According to HSE06, orthorhombic PtTi (Cmcm, no. 63) has a density of states within about 0.2 eV of the Fermi level of 0.450 states/eV per atom and a mean Fermi velocity of 2.822 10⁵ m/s.